Simulation summary

formula  symmetry  functional  density of states at the Fermi level with spin-orbit coupling [per eV per atom]
Y2Pt4ZnSn3  P-4m2  DFT (r2SCAN)  0.48
GeTaS2  #194  DFT (r2SCAN)  0.29